Computed values

formula & space group & case & functional & remark & result \\
\hline
delta-TaN & Fm-3m & dilute Si solute & DFT-r2SCAN & it replaces Ta; with a chemical potential of -0.6 eV for the replaced atom & ΔH_sol (elemental solute reference) -0.02 eV \\
ditantalum nitride & P-31m, trigonal & dilute Co impurity & DFT-r2SCAN & it replaces Ta; with a chemical potential of -0.39 eV for the replaced atom & ΔH_sol (elemental solute reference) 2.00 eV \\
Co2B & I4/mcm & dilute Pt solute & DFT-r2SCAN & it replaces Co; with a chemical potential of 0.0 eV for the replaced atom & ΔH_sol (elemental solute reference) 0.66 eV \\
CrSi2-type niobium digermanide & - & dilute P impurity & DFT-r2SCAN & it replaces Ge; with a chemical potential of -0.07 eV for the replaced atom & ΔH_sol (elemental solute reference) -0.37 eV \\
hexagonal tantalum diboride & - & dilute O substitutional on B (O(B)) & DFT-r2SCAN & with a chemical potential of -0.46 eV for the replaced atom & ΔH_sol (elemental solute reference) 1.93 eV \\
2H-tantalum(IV) sulfide & - & dilute Sb impurity & r²SCAN+rVV10 & it replaces Ta; with a chemical potential of -3.16 eV for the replaced atom & ΔH_sol (elemental solute reference) 1.04 eV \\
dhcp La & P63/mmc & dilute Si solute & DFT-r2SCAN & it replaces La & ΔH_sol (elemental solute reference) -0.99 eV; dissolution energy at saturation 0.82 eV; volume change -46.5 Å³ per solute atom \\
antiperovskite Ti3InN & - & dilute Cu impurity & DFT-r2SCAN & it replaces In; with a chemical potential of -0.47 eV for the replaced atom & ΔH_sol (elemental solute reference) -0.07 eV \\
TaW7 & P4/mmm & dilute La solute & DFT-r2SCAN & it replaces Ta; with a chemical potential of -0.45 eV for the replaced atom & ΔH_sol (elemental solute reference) 4.31 eV \\
FePd2Se2 & Ibam & dilute P solute & DFT-r2SCAN & it replaces Se; with a chemical potential of -0.63 eV for the replaced atom & ΔH_sol (elemental solute reference) -0.86 eV \\
CoFe2Se4 & C2/m, monoclinic & dilute Al impurity & DFT-r2SCAN & it replaces Fe; with a chemical potential of -0.56 eV for the replaced atom & ΔH_sol (elemental solute reference) -1.57 eV \\
L10 MnIr & P4/mmm, tetragonal & dilute Sn impurity & DFT-r2SCAN & it replaces Ir; with a chemical potential of -0.66 eV for the replaced atom & ΔH_sol (elemental solute reference) -0.03 eV \\